rhombohedral GaInLi<sub>3</sub> in #160
functional: GGA-PBE
incompressibility: 35 GPa

tetragonal GeO<sub>4</sub>Sn(110) in #109, d<sub>slab</sub> = 4.7 Å
functional: GGA-PBE
IP: 8.17 eV

monoclinic Al<sub>2</sub>CuRh in #12
functional: GGA-PBEsol
volume per atom: 13.5 Å3/atom

Ni3Sn4 in C2/m
functional: DFT-LDA
electronic density of states near the Fermi level (within about 0.2 eV): 0.383 states/eV per atom